First-principles data

With band alignment in G0W0 (on r2SCAN's bands), we obtain for a (010)-oriented AlNaCs2As2 surface (Ibam, no. 72) an ionization energy (G0W0) of 2.41 eV and an electron affinity χ of the lowest-energy surface from G_0W_0 of -0.12 eV. Calculations on a (001)-oriented Sn4Al7Mg4Na15O30 surface (C2, no. 5) with r2SCAN yield an ionization potential of 1.67 eV. With HSE06, we obtain for Mg2K2Se2S (I-4m2, no. 119) a calculated band-gap energy of 2.83 eV. With HSE06, we obtain for Tb7Ag7LiRb13Cl42 (R3, no. 146) (remark: 4f levels left out) a calculated band-gap energy of 5.17 eV. With r2SCAN, we obtain for a (02-21)-oriented V3Nb4C6 surface (R3, no. 146) a surface formation energy of 2.43 J/m2. Calculations on ordered Mg0.5Zn0.5O (Pbam, no. 55) with r2SCAN yield a mean atomic volume of 12.0 Å^3/atom. Calculations on a (001)-oriented Ni3ZrP3 surface (I4/mmm, no. 139) (non-spin-polarized) with r2SCAN yield a workfunction of 5.25 eV. Calculations on a (0001)-oriented Be3Cu13Ge2 surface (P-6m2, no. 187) with RPBE yield an E_ads(F) from RPBE of -1.38 eV.